adsorbate-free Mo(110) against non-crystalline Si3N4 with 4.3 NH2 and 4.3 NH per square nanometre, initial uptake of bis(tert-butylimido)bis(dimethylamido)molybdenum after the inhibitor butanal (100 Pa; a full layer wherever it stays), precursor at 10 Pa | transition-state theory on optB88-vdW//r2SCAN+rVV10 (no better than guessing on published processes) (remark: r2SCAN+rVV10 missed its lab check on sticking probabilities; first steps on ideal surfaces, not a film's selectivity; one patch of a glass that a learned potential made; the slab has a lower form; this approach missed its lab check on selectivity; uptake on Mo(110) may be too low) | log10[uptake rate on Mo(110) / uptake rate on Si3N4] at 150 °C: -56.1 | log10[uptake rate on Mo(110) / uptake rate on Si3N4] at 250 °C: -45.8 | log10[uptake rate on Mo(110) / uptake rate on Si3N4] at 350 °C: -38.8